First-principles data

[transition-state theory on rev-vdW-DF2//r2SCAN+rVV10] otherwise hydrogen-covered (110) surface of silicon, reaction GeH3SiH3(g) → GeH2SiH3* + H* (dissociative adsorption) at two bonded surface atoms (bare Si and bare Si), 1.25 nm² cell (remark: r2SCAN+rVV10 missed its lab check on barriers): base-10 logarithm of the forward reaction rate constant (s⁻¹) from the adsorbed complex at 800 °C = 10.7, base-10 logarithm of the forward reaction rate constant (s⁻¹) from the adsorbed complex at 1000 °C = 11.0
[RPBE on r2SCAN+rVV10 geometries] single potassium adatom on suspended monolayer PtS2 (1T polytype) without defects (remark: not checked against measurements; assumes that the spin changes freely): permeation barrier across the sheet, referenced to the landing site = 5.87 eV
[r2SCAN+rVV10 + harmonic transition-state theory on rescaled rev-vdW-DF2 geometries and vibrations] inward diffusion of H at the Si-terminated C54-TiSi2(111) surface, axes a < b < c, the most weakly bound atom of an adsorbed layer of 10.3 H atoms/nm² (7 per cell), with the others left on the surface, from its most stable site on the surface to that up to 2.15 Å deep, no tunneling (remark: not checked against measurements; the clean surface is partly reconstructed; the shallow and deep sites lie at nearly one depth; the layer reconstructs the surface, and other reconstructions may be lower): decadic logarithm of the 200 °C rate coefficient in s⁻¹ = 0.7, decadic logarithm of the 300 °C rate coefficient in s⁻¹ = 2.9, decadic logarithm of the 400 °C rate coefficient in s⁻¹ = 4.4
[GGA-PBEsol] the coincidence interface of Mo(110) with N-terminated TiN(111), matched at 14:13 surface cells, rotated by 0.8°, TiN strained by 0.2% and -2.7% (remark: the same calculation in r2SCAN missed its lab check; an idealized interface): interfacial work of adhesion = 5.73 J/m², work of separation with each face keeping its interfacial atoms = 6.21 J/m²